DFT results

| Crystal | Space group | Case | Method | Remark | Result |
|---|---|---|---|---|---|
| Sr-celsian (strontium aluminosilicate) | C2/c | - | DFT-r2SCAN | - | calculated energy gap 5.42 eV |
| keutschite (AgCu2AsS4) | - | (213)-oriented surface | DFT-r2SCAN | may be polar | surface energy γ 0.38 J/m^2 |
| orthorhombic Ho3WO7 | C222_1 | - | HSE06, on the structure from r²SCAN+U, of the electrons alone, at long wavelengths | - | birefringence Δn 0.044; refractive index 2.055 |
| Ag2ZnGeS4 | Pc | - | DFT-HSE06 | - | magnetic moment per atom 0.00 Bohr magnetons per atom |
| tetragonal Ga2GeS | I-42d | - | r²SCAN, quasi-harmonic to first order | - | r²SCAN orientation-averaged coefficient of linear thermal expansion at room temperature 8.9 10⁻⁶/K; mean α_L (r²SCAN, 300–1000 K) 9.6 10⁻⁶/K; Grüneisen γ (300 K, r²SCAN) 0.99; constant-volume thermal pressure coefficient at room temperature from the r2SCAN functional 1.70 MPa/K |
| Cd3Zn2TeSe4 | C2 | - | r²SCAN+rVV10 | - | calculated minimum direct energy gap 1.23 eV |
| TaPd | P4/nmm | - | DFT-r2SCAN | - | average interband ε_2 from 800 to 2500 nm 23.0; volume-normalized absorption cross-section of a small spherical particle in water, averaged over λ = 700–1350 nm 4.3 μm² per μm³; volume-normalized absorption cross-section of a small spherical particle in water, averaged over λ = 400–700 nm 10.5 μm² per μm³ |
| Rb2Zn3O4 | C2/c | - | DFT-r2SCAN | - | density 5.15 g/cm3; formation energy ΔE_cp relative to the most competing phases -28 meV/atom; crystal binding energy relative to isolated atoms 3.48 eV per atom |
| InZr2Te4 | P2/m | - | DFT-r2SCAN | - | density 5.62 g/cm3; formation energy ΔE_cp relative to the most competing phases 35 meV/atom; crystal binding energy relative to isolated atoms 4.15 eV per atom; Fermi-level density of states 0.40 per eV per atom |
| orthorhombic LiSi2N3 | Cmc2_1 | - | r²SCAN+rVV10 | - | rigidity modulus 132 GPa; Young modulus 314 GPa |
| cubic copper(I) tetracyanoborate | P-43m | - | DFT-HSE06 | - | calculated minimum direct energy gap 4.98 eV |
| monoclinic NiTi4S8 | C2/m | - | DFT-r2SCAN | - | average volume per atom 17.6 Å^3/atom |